First-principles data

[HSE06] Cd2Be4Se3Te3 (No. 156), +2.4% biaxial strain in the (0001) plane, other dimensions held: theoretical lowest direct bandgap = 1.378 eV, energy difference ΔE with respect to the unstrained lattice = 9.702 meV/atom, average in-plane normal stress (+ tensile, − compressive) = 2.724 GPa
[PBEsol] ordered Sc2S0.5Se2.5 (No. 12): cell volume per atom = 22.7 Å^3/atom